Task: estimate the HSE06 hybrid DFT result for Ca incorporated on the Al sublattice next to S incorporated on the N sublattice (Ca_Al–S_N) in AlN (aluminum nitride) (in its lowest form at each charge) (remark: not checked against measurements).
Answer: (+1/0) charge transition level above the VBM at -1.5% hydrostatic volume change 0.768 eV, (+1/0) charge transition level above the VBM at +1.5% hydrostatic volume change 0.756 eV, defect level E(+1/0) − Ev, (001) biaxial strain of -2% 1.017 eV, defect level E(+1/0) − Ev, (001) biaxial strain of +2% 0.522 eV, Fermi level above EV at which the stable charge state changes between +1 and 0, for the lowest-energy defect orientation at -1% strain under uniaxial stress along [100] 0.817 eV and Fermi level above EV at which the stable charge state changes between +1 and 0, for the lowest-energy defect orientation at +1% strain under uniaxial stress along [100] 0.720 eV

Task: estimate the r²SCAN on PBEsol geometries result for Nb randomly substituted for Al in NiAl (nickel monoaluminide) (Pm3̄m) (6.1 per 100 lattice sites, or 12% of the Al sites, begun with parallel moments) (remark: this functional tends to overestimate metals' moments).
Answer: N(EF) 0.45 states/(eV atom)

Q: What does HSE06 hybrid DFT give for Al incorporated on the Zr sublattice next to Hf incorporated on the Zr sublattice (Al_Zr–Hf_Zr) in monoclinic zirconia (charge 0, spin 1/2, about C1 symmetry, nucleus: Al with 6 O at 1.85 to 2.11 Å, part of the defect, 2.11 Å from the atom with the most spin) (remark: a lower, rearranged state exists)?
A: The aluminum-27 nuclear quadrupole coupling eQV_zz/h is 6.54 MHz, the asymmetry parameter of the electric-field-gradient (EFG) tensor is 0.61, the atomic spin population (Voronoi partitioning) is -0.007 electrons, the atomic s spin population ρs (PAW sphere) is -0.002 electrons, the local p-channel spin population (PAW-sphere projection) is -0.003 electrons and the Nd↑ − Nd↓ in the atom's PAW sphere is -0.001 electrons.

Task: estimate the HSE06 on r²SCAN geometries result for an In atom (bonded to 6 O; 2.82 Å from the defect) at interstitial H (charge +1; as a hydroxyl; nearest metals In at 2.5 Å, In at 2.7 Å, In at 2.7 Å, In at 2.8 Å and In at 2.9 Å) in amorphous oxide of In and Ga in the atomic ratio 2:1 (remark: such values missed their lab check, which had only other elements; a learned potential made the glass).
Answer: C_Q(¹¹⁵In) 214 MHz

Task: estimate the r2SCAN meta-GGA result for C incorporated on the Al sublattice next to La incorporated on the Al sublattice (C_Al–La_Al) in sapphire (alumina) (charge -1, C1 symmetry, local vibrational mode: the 2nd highest of 2, an asymmetric O-C-O stretch) (remark: its lab check passed, but had no case like this).
Answer: vibrational frequency in the harmonic approximation 1035 1/cm and vibrational frequency in the harmonic approximation with the defect's C labelled as ¹³C rather than ¹²C 1014 1/cm

Task: estimate the transition-state theory on r²SCAN+rVV10 result for the reaction O-H* + CoCp2 → O-Co(C5H5)* + CpH (first ligand exchange) on hydroxylated (1̄11) surface of monoclinic HfO₂, bearing 2.3 terminal and 2.3 bridging OH groups per square nanometre (1.31 nm² cell) (remark: this method missed its lab check on barriers; a higher saddle may lie on the way; a spin crossing wasn't calculated; the barrier may be largely the molecule's release from another site).
Answer: log k (base 10, s⁻¹) referenced to the adsorbed state, T = 100 °C -1.6, log k (base 10, s⁻¹) referenced to the adsorbed state, T = 200 °C 1.6, log k (base 10, s⁻¹) referenced to the adsorbed state, T = 300 °C 3.7 and log k (base 10, s⁻¹) referenced to the adsorbed state, T = 400 °C 5.1

Task: estimate the LAK on r²SCAN geometries result for a Zn atom (bonded to 4 O; 3.61 Å from the defect) at interstitial H (charge -1; as H on metal; nearest metals In at 1.9 Å, In at 1.9 Å, In at 3.2 Å, In at 3.2 Å and In at 3.5 Å) in amorphous oxide of In and Zn in the atomic ratio 5:1 (remark: such values missed their lab check; a learned potential made the glass; usually not the lowest form at this charge; includes a lasting rearrangement of the glass; the sign means little, as η is near 1).
Answer: electric quadrupole interaction constant C_Q(⁶⁷Zn) -17.0 MHz

Task: estimate the HSE06 hybrid DFT result for an O atom (bonded to 1 Zn at 1.88 Å, 1 Ga at 1.92 Å and 1 In at 2.05 Å; 1.7 Å from the defect's centre; 5.9 Å into the amorphous In3GaZn2O8 from the interface) at an O vacancy (charge +2; 6.8 Å into the amorphous In3GaZn2O8 from the interface) in a stack of amorphous Al₂O₃ on an amorphous In₃GaZn₂O₈ substrate (remark: one small model of the interface; includes a wider rearrangement of the stack; an unsure alignment).
Answer: ground-state IAO charge of O -0.97 e

Task: estimate the transition-state theory with Eckart tunneling on ωB97M-V//ωB97X-D3(BJ) result for the gas-phase ligand exchange AlF3 + Si(CH3)3(N(CH3)2) → Al(N(CH3)2)F2 + SiF(CH3)3 (remark: not checked against measurements; overstated, as the saddle lies below the reactants; the pair may be trapped as a complex).
Answer: base-10 logarithm of the limiting high-pressure rate constant k∞ in cm³ molecule⁻¹ s⁻¹ at 100 °C -9.6, base-10 logarithm of the limiting high-pressure rate constant k∞ in cm³ molecule⁻¹ s⁻¹ at 200 °C -10.5, base-10 logarithm of the limiting high-pressure rate constant k∞ in cm³ molecule⁻¹ s⁻¹ at 300 °C -11.4 and base-10 logarithm of the limiting high-pressure rate constant k∞ in cm³ molecule⁻¹ s⁻¹ at 400 °C -12.0

Q: What does r²SCAN-D4/SMD//B3LYP-D4 give for the NH₃-assisted oxidation by H₂O₂ in water of the Si-Ge bond in a SiH(OH)₂-GeH₃ cluster representing SiGe (3 further explicit waters, etchant at 1 mol/L, its parts already together, multistep oxidation) (remark: this method missed its lab check; the change with temperature is unreliable; ωB97M-V's barriers for Ge and SiGe are far above those from measured etch rates)?
A: The log10 of the per-bond transition state theory rate in s⁻¹ at 80 °C with 1 M preformed etchant complex is 6.3.

Q: What does PBEsol ΔSCF on r²SCAN+rVV10 geometries give for a surface N atom (bonded to 2 H and Si, and to Si of the adsorbate; donating an H bond to N; level with the adsorbate-free surface's top heavy atom; one of 2 alike) beside intact adsorbed SiH2Cl2 on β-Si₃N₄(101̄0) termination carrying 4.5 NH₂ + 4.5 NH per nm² (coverage 0.76 per nm²) (remark: its lab check passed, but had no case like this)?
A: The binding energy Eb of the nitrogen 1s level with respect to the vacuum level of the surface without adsorbates (calibrated to one measured line) is 403.38 eV and the EB(N 1s) − EB(substrate N 1s) is 1.91 eV.

Q: What does HISS give for substitutional Au next to substitutional Bi (Au_Si–Bi_Si) in Si (silicon) (net spin 3 μB at charge +1 and 2 μB at charge 0, in a metastable form at charge 0) (remark: the spin is unsure; such values missed their lab check)?
A: The vertical PL energy, conduction band electron captured by the defect at q = +1 is 0.94 eV, the vertical photoionisation energy for electron release from charge state 0 is 1.14 eV, the vertical PL energy, valence band hole captured by the defect at q = 0 is 0.28 eV and the optical ionization energy (vertical) for hole detrapping from charge +1 is 0.48 eV.

Q: What does r²SCAN ΔSCF give for an In atom (with a share of the trapped electrons; neighbours O at 2.20, 2.21, 2.23 and 2.34 Å; nearest metal Ga at 2.82 Å; 4.95 Å from the defect) at an O vacancy holding one H (charge -1; as H on metal; the missing O was bonded to 2 In, 1 Ga and 1 Zn; nearest metals Zn at 2.0 Å, In at 2.2 Å, In at 2.3 Å, Ga at 2.5 Å and Ga at 3.3 Å) in amorphous multicomponent oxide with In, Ga and Zn cations in a mole ratio of 4:1:1 (remark: not checked against measurements; a learned potential made the glass; it may ionize in a larger cell; metals trap two of the electrons, and in HSE06 such forms are almost never as stable as charge +1; without the cell's charged background, about 0.2 eV higher per unit of positive charge)?
A: The indium 3d core-level binding energy minus its mean value in the film without defects is -0.28 eV.

Task: estimate the r²SCAN+rVV10 result for (001)-oriented polar orthorhombic ZrO₂ (space group Pca2_1) between short-circuited (110)-oriented molybdenum electrodes (8 cation planes thick, bcc Mo strained to fit the film, abrupt single-domain model, polarization counted from cubic fluorite, with 1/2 O removed and 1/2 F added for each outermost cation at its top interface, polarized away from the top interface) (remark: not checked against measurements).
Answer: change in electron barrier height at the top interface relative to the stoichiometric interface -0.02 eV

Q: What does HSE06 on r²SCAN geometries give for an H atom (neighbours Ga at 1.62 Å (which has 3 O), Zn at 1.79 Å (3 O); nearest O at 2.58 and 2.61 Å) at an O vacancy with one H 2.2 Å away (charge 0; as H on metal; the missing O was bonded to 2 Ga and 1 Zn; the metals nearest to the vacant site are Ga at 1.8 Å, Ga at 2.0 Å, Zn at 2.4 Å, Ga at 3.1 Å and Ga at 3.1 Å) in amorphous oxide of Ga and Zn in the atomic ratio 5:1 (remark: not checked against measurements; a learned potential made the glass; this form is never the stable one in HSE06)?
A: The A_iso(¹H) is 5.1 MHz, the ¹H A-tensor principal value (smallest by absolute value) is 2.8 MHz, the principal ¹H hyperfine coupling constant of intermediate magnitude is 3.5 MHz and the principal hyperfine parameter Aii of ¹H (largest in magnitude) is 9.1 MHz.

Task: estimate the r²SCAN+rVV10 + transition-state theory with a kT/h prefactor result for a regular O atom near the interface of amorphous Al₂O₃ on SnO(001) (3.8 Å into the amorphous Al2O3 from interface 1, total charge +1, reaction: O-H → H on another O, sought towards the channel's middle) (remark: one path at one site in one model; not checked against measurements).
Answer: log10(k_reverse [s⁻¹]) at 125 °C, incl. ZPE -11.9 and log10(k_reverse [s⁻¹]) at 400 °C, incl. ZPE -1.5

Task: estimate the DFT-LDA result for perovskite SrTiO₃:Ca,Hf (1 Ca_Sr + 1 Hf_Ti per 8 f.u.) (one quasi-random cell, stress-free, space group P1) (remark: not checked against measurements).
Answer: theoretical energy gap 2.14 eV

Task: estimate the PBE0-D3(BJ)/SMD//B3LYP-D4 result for the Si–N bond-breaking reaction between HF₂⁻ and a cluster mimicking silicon nitride (Si(NH₂)₂(OH)-NHSiH₃) under aqueous conditions (no further explicit waters, etchant at 1 mol/L, associative path) (remark: this method missed its lab check; the change with temperature is unreliable; probably overstates the barrier, as another protonated group would leave first; with so few waters the barrier may be far off; ωB97M-V's Si-N barriers are far below those from measured etch rates).
Answer: common logarithm of the transition-state theory (TST) rate per bond per second in 1 molar etchant at 80 °C 1.8

Q: What does r²SCAN+rVV10 give for Y,Gd-codoped polar orthorhombic (Pca2_1) ZrO₂ with Y on 3.12% and Gd on 3.12% of the cation sites and compensating vacancies on 1.56% of the O sites (stress-free, one quasi-random Zr30YGdO63 cell, single domain, axis 1 the long one and 3 along the polarization as counted from fluorite) (remark: not checked against measurements)?
A: The elastic constant C11 is 356 GPa, the elastic constant C22 is 370 GPa, the elastic constant C33 is 364 GPa, the elastic constant C23 is 122 GPa, the elastic constant C13 is 111 GPa and the elastic constant C12 is 143 GPa.

Task: estimate the r2SCAN meta-GGA result for an O atom (of a hydroxyl; neighbours Zn at 2.06 Å (which has 4 O), Zn at 2.07 Å (4 O), Zn at 2.12 Å (4 O); H at 0.972 Å; 0.97 Å from the defect) at interstitial H (charge +1; as a hydroxyl; nearest metals Zn at 2.3 Å, Zn at 2.4 Å, Zn at 2.5 Å, Zn at 2.8 Å and In at 3.3 Å) in amorphous oxide of In and Zn in the atomic ratio 1:3 (remark: such values missed their lab check; a learned potential made the glass; includes a lasting rearrangement of the glass).
Answer: ¹⁷O QCC (C_Q) -5.10 MHz and EFG tensor asymmetry 0.84

Q: What does transition-state theory on r²SCAN+rVV10 give for the reaction O-H* + SiCl4 → O-SiCl3* + HCl (first ligand exchange) on hydroxylated β-Ga2O3(010), with 5.8 terminal OH and 5.8 bridging OH per nm² (1.37 nm² cell) (remark: this method missed its lab check on barriers; a higher saddle may lie on the way; other bonds change too)?
A: The decadic logarithm of the unimolecular rate constant (s⁻¹) for reaction of the adsorbed complex at 100 °C is 3.9, the decadic logarithm of the unimolecular rate constant (s⁻¹) for reaction of the adsorbed complex at 200 °C is 6.3, the decadic logarithm of the unimolecular rate constant (s⁻¹) for reaction of the adsorbed complex at 300 °C is 7.8 and the decadic logarithm of the unimolecular rate constant (s⁻¹) for reaction of the adsorbed complex at 400 °C is 8.9.

Task: estimate the r2SCAN meta-GGA result for polar Pca2₁ ZrO₂ with anion-site N at 3.12% and charge-compensating O vacancies at 1.56% of the O sites ((001) film at 0% biaxial strain, Zr32O61N2 cell, uniform polarization reversal with oxygen crossing the cation planes, through Pbcm) (remark: not checked against measurements).
Answer: barrier height for polarization switching 160.1 meV per formula unit, reaction energy of polarization switching, E_final − E_initial, without dopant rearrangement 18.3 meV per formula unit and Psp (half the switching charge along c) 67.5 μC/cm²

Task: estimate the PBEsol on HSE06 geometries result for N incorporated on the O sublattice next to Na incorporated on the Zn sublattice (N_O–Na_Zn) in ZnO (zinc oxide) (charge +2, spin 1, about C1 symmetry, nucleus: Na with 3 O at 2.13 to 2.21 Å and 1 N at 2.77 Å, part of the defect, 2.77 Å from the atom with the most spin) (remark: the isotropic part lacks core polarization).
Answer: isotropic part of the sodium-23 hyperfine tensor 6.15 MHz and anisotropic HFCC b for Na-23 (A_parallel = a + 2b) 1.34 MHz

Task: estimate the r²SCAN with HSE06 band edges result for Ag on Ta's site in ferroelectric LiTaO3 (R3c) (remark: a further charge may be stable; the carriers may be the host's own; a charge may not be stable).
Answer: highest stable defect charge state 4 e

Q: What does RPBE//rev-vdW-DF2 give for HCHO* → HCO* + H* on Ru(0001) with 3.1 nm⁻² of preadsorbed N,N'-dimethylacetamidinate (1.59 nm² cell, Me-amd: N,N'-dimethylacetamidinate) (remark: not checked against measurements; an adsorbed state may be short-lived)?
A: The reaction energy for separately adsorbed reactants and products is -0.01 eV.

Q: What does transition-state theory on PBEsol give for a Rh adatom on a pseudomorphic monolayer of Co on Rh(111) (remark: not checked against measurements; a lower site may have been missed; it's partly embedded in the top layer; the added element's arrangement is assumed)?
A: The Γ_hop per path in the easiest direction at 25 °C is 1.2e+08 s⁻¹, the Γ_hop per path in the easiest direction at 100 °C is 9.4e+08 s⁻¹, the Γ_hop per path in the easiest direction at 250 °C is 1e+10 s⁻¹ and the Γ_hop per path in the easiest direction at 400 °C is 3.8e+10 s⁻¹.

Q: What does r²SCAN on HSE06 geometries give for Ni incorporated on the Si sublattice (Ni_Si) in 3C-silicon carbide (3C polytype, charge 0, spin 1, about Cs symmetry, nucleus: Si with 4 C at 1.88 to 1.90 Å, 3.1 Å from the atom with the most spin, mean of 2 alike)?
A: The atomic spin population (Voronoi partitioning) is 0.010 electrons.

Task: estimate the transition-state theory on PBEsol result for an isolated Hf adatom at the A step of stepped Ti(0001) (square microfacet) (remark: the same calculation in r2SCAN+rVV10 missed its lab check on barriers; the program warned about an electronic state).
Answer: per-path rate constant for interlayer hopping down the step at 25 °C 2.4e-16 s⁻¹, per-path rate constant for interlayer hopping down the step at 100 °C 8.6e-11 s⁻¹, per-path rate constant for interlayer hopping down the step at 250 °C 0.00019 s⁻¹ and per-path rate constant for interlayer hopping down the step at 400 °C 0.60 s⁻¹

Task: estimate the optB88-vdW//rev-vdW-DF2 result for Si₂H₆ on Co/Si-terminated CoSi(100) with 3.4 preadsorbed CO per nm² (1.17 nm² cell) (remark: the same calculation in rev-vdW-DF2 missed its lab check on clean surfaces; it may split as it lands).
Answer: surface binding energy of the adsorbate, Eb (negative if bound) -2.17 eV

Task: estimate the HSE06 hybrid DFT result for Re incorporated on the Cd sublattice (Re_Cd) in CdTe (cadmium telluride) (net spin 1 μB at charge +2 and 0 μB at charge +1) (remark: such values missed their lab check).
Answer: energy released on relaxing charge state +2 from the equilibrium geometry of charge state +1 to its own 0.17 eV, electron–phonon coupling strength (Huang–Rhys factor) in charge state +2, from the geometry of charge state +1 14, effective vibrational quantum ħΩ at charge +2 along the generalized coordinate Q between charge states +2 and +1 11 meV, energy released on relaxing charge state +1 from the equilibrium geometry of charge state +2 to its own 0.19 eV, electron–phonon coupling strength (Huang–Rhys factor) in charge state +1, from the geometry of charge state +2 14 and effective vibrational quantum ħΩ at charge +1 along the generalized coordinate Q between charge states +2 and +1 13 meV

Q: What does LAK on r²SCAN geometries give for an O atom (bonded to 1 In and 2 Ga; 3.60 Å from the defect) at interstitial H (charge -1; as a hydroxyl; nearest metals Ga at 2.4 Å, Ga at 2.5 Å, In at 2.6 Å, Ga at 3.0 Å and Ga at 3.1 Å) in amorphous oxide of In and Ga in the atomic ratio 1:5 (remark: such values missed their lab check; a learned potential made the glass; metals trap two of the electrons, and in HSE06 such forms are almost never as stable as charge +1)?
A: The ¹⁷O QCC (C_Q) is 5.80 MHz.

Q: What does r2SCAN meta-GGA give for PtAl₂ (platinum dialuminide) (Fm3̄m) (fluorite-type structure, under a constant hydrostatic pressure of 8 GPa, in tension along [100], other stresses relaxed, stress and strain counted from the hydrostatic state) (remark: past the first instability in r2SCAN)?
A: The ΔV/V0 at 10% tensile strain is 1.6 %, the ΔV/V0 at 12.5% tensile strain is 1.8 %, the ΔV/V0 at 15% tensile strain is 2.1 %, the ΔV/V0 at 17.5% tensile strain is 2.5 %, the ΔV/V0 at 20% tensile strain is 2.8 % and the ΔV/V0 at 22.5% tensile strain is 3.3 %.